Calculated properties

Compound & Space group & Theory & Result \\
\hline
triclinic C$_{14}$H$_{14}$ClNO$_2$S & P$\bar{1}$ & r2SCAN+rVV10 & hole effective mass at 20° from [10$\bar{1}$] 6.0 m_0; hole effective mass at 14° from [1$\bar{1}$1] 10 m_0 \\
monoclinic TlTaOBr$_4$ & C2 & r2SCAN+rVV10 & hole effective mass m$_h$* at 4° from [001] 0.31 m_0; m$_h$ at 4° to the (100) plane normal 1.4 m_0; m$_h$* along b 1.9 m_0 \\
triclinic C$_{10}$H$_5$BrF$_6$O$_3$S & P$\bar{1}$ & r2SCAN+rVV10 & ΔE$_{hull}$ 299 meV/atom; energy of cohesion 4.81 eV/atom; mass per unit volume 2.16 g cm⁻³ \\
triclinic bismuth triazide & P$\bar{1}$ & r2SCAN+rVV10 & elastic constant C$_{11}$ 50.4 GPa; elastic constant C$_{12}$ 7.5 GPa; elastic constant C$_{13}$ 13.6 GPa; elastic constant C$_{22}$ 47.7 GPa; elastic constant C$_{23}$ 15.4 GPa; elastic constant C$_{33}$ 77.6 GPa \\